According to optB88-vdW//rev-vdW-DF2, the reaction SiH₂CH₂CHCH₂* → CH₂CHCH₂* + SiH₂* on Ni-terminated δ-Ni₂Si(100) (axes b < a < c) (remark: not checked against measurements) has a ΔE of reaction with adsorbates at infinite separation of 0.45 eV.